First-principles data

PBE0 gives a Ge–Zr defect pair (Ge_Al–Zr_Al) in aluminum nitride a metastable transition level above valence band (+2/+1) of 4.29 eV and a metastable transition level above valence band (+1/0) of 4.26 eV.
r2SCAN+U gives the (101) surface of MgV4O10·4H2O (space group P-1) (ending in OH over H, from the bulk band edges) an electron affinity of 3.98 eV.
HSE06 hybrid DFT predicts that Y on the Hf site (Y_Hf) in ordered Hf0.5Zr0.5O2 (space group P2_1) has a transition level above valence band (+1/-1) of 0.80 eV and a transition level below conduction band (+1/-1) of 4.93 eV.
r2SCAN+rVV10 predicts that Sr2PtAl (space group R3m) has a theoretical layer band gap of 0.00 eV.
PBE0 predicts that C on N's site next to C on N's site in Si2N2O (space group Cmc21) has a binding energy (positive if they attract) (C_N(+1) + C_N(+1) → C_N–C_N(+2)) of 0.96 eV, a binding energy (positive if they attract) (C_N(0) + C_N(0) → C_N–C_N(0)) of -0.02 eV, a binding energy (positive if they attract) (C_N(-1) + C_N(0) → C_N–C_N(-1)) of 0.17 eV and a binding energy (positive if they attract) (C_N(-1) + C_N(-1) → C_N–C_N(-2)) of -0.83 eV.
r2SCAN meta-GGA gives a (01-12)-oriented La2Ni3Ru surface (space group R-3m) (top layer a half layer of Ni, then La) a tensile surface stress averaged over directions of 2.8 N/m.
HSE06 hybrid DFT gives a (112)-oriented La3MoN5 surface (space group I4/mcm) (top layer a half layer of La4N2, then 2 N, from the bulk band edges) an electron affinity of 0.98 eV.
HSE06 hybrid DFT predicts that O on F's site in DyOF (space group R-3m) (remark: 4f levels left out) has a transition level above valence band (+2/+1) of 0.44 eV, a transition level below conduction band (+2/+1) of 6.22 eV, a transition level above valence band (+1/-1) of 1.52 eV and a transition level below conduction band (+1/-1) of 5.14 eV.
HSE06 hybrid DFT gives Ge on the P site (Ge_P) in RhSbP (space group P2_1/c) a transition level above valence band (0/-1) of 0.00 eV and a transition level below conduction band (0/-1) of 0.73 eV.
r2SCAN meta-GGA gives HP2-silicon disulfide a formation energy of -0.74 eV per atom. Measurements on SiS2 (Ibam) find a formation enthalpy of -250.6 kJ/mol (298 K).
r2SCAN+rVV10 gives strontium chlorite (space group Ccce) an exfoliation energy of 20.1 meV/Å², an exfoliation energy of 50 meV/atom, a layer ionisation energy of 5.02 eV and a layer electron affinity of 1.67 eV.
r2SCAN meta-GGA gives a randomly mixed alloy of Nb0.5Cr1.5GaC (space group P6_3/mmc) a mean nearest neighbour distances (Cr–C) of 2.02 Å and a mean nearest neighbour distances (Nb–C) of 2.14 Å.
r2SCAN with HSE06 band edges gives Li on the Mg site (Li_Mg) in chalcopyrite magnesium silicon phosphide (in the growth limit that most favours this defect) (remark: further charges may be stable) a formation energy with Fermi level at valence band top (charge +1) of 1.75 eV, a formation energy with Fermi level at valence band top (charge 0) of 1.19 eV and a formation energy with Fermi level at valence band top (charge -1) of 1.65 eV.
r2SCAN+rVV10 predicts that a (10-1)-oriented C3H6N7NaO2 surface (space group C2/c) (top layer a half layer of Na, then N) has a surface energy of 0.34 J/m².
DD-RSH-CAM gives W on B's site in h-BN (space group P63/mmc) a transition level above valence band (+3/+2) of 0.01 eV, a transition level below conduction band (+3/+2) of 6.73 eV, a transition level above valence band (+2/+1) of 1.33 eV, a transition level below conduction band (+2/+1) of 5.41 eV, a transition level above valence band (+1/0) of 3.83 eV and a transition level below conduction band (+1/0) of 2.91 eV.
HSE06 hybrid DFT gives a C–Li defect pair (C_O–Li_i) in baddeleyite-type hafnia (remark: the host may rearrange around C_O–Li_i(+7); C_O–Li_i(+7) may not be converged; the host may rearrange around C_O(+6); C_O(+6) may not be converged) a binding energy (positive if they attract) (C_O(+6) + Li_i(+1) → C_O–Li_i(+7)) of -0.90 eV.
r2SCAN+rVV10 predicts that the (110) surface of Mg4MnTe4Se (space group I-4) (ending in half a plane of Mn over Te, from the bulk band edges) has an ionization energy of 6.86 eV.
r2SCAN with HSE06 band edges predicts that La on the Sr site (La_Sr) in SrSi7P10 (space group P1) (in the growth limit that most favours this defect) has a formation energy with Fermi level in mid gap of 0.23 eV.
HSE06 hybrid DFT gives a random alloy of La3Nb0.2Sb0.8O7 (space group Cmcm) a theoretical band gap of 4.79 eV.
r2SCAN meta-GGA predicts that a (20-1)-oriented Ba2InIrO6 surface (space group C2/m) (top layer Ba, then O, from the bulk band edges) has an ionization energy of 3.44 eV.
r2SCAN meta-GGA gives the (001) surface of TaCoB2 (space group Pnma) (ending in B over Ta) an outer atoms move out from slab middle (B) of -0.10 Å.
r2SCAN meta-GGA predicts that a (011)-oriented RuSbAs surface (space group Pmn2_1) (top layer Sb, then Sb and Ru) has a work function of 4.23 eV.
r2SCAN meta-GGA predicts that a (100)-oriented LaPt3Ga4 surface (space group P4/mmm) (top layer a half layer of Pt2Ga2, then LaPtGa2) has an outer atoms move out from slab middle (Pt) of -0.53 Å and an outer atoms move out from slab middle (Ga) of -0.18 Å.
r2SCAN meta-GGA gives a (101)-oriented ZrTi2Ga4 surface (space group I4/mmm) (top layer 2 Ga, then Ti) a tensile surface stress averaged over directions of 1.6 N/m.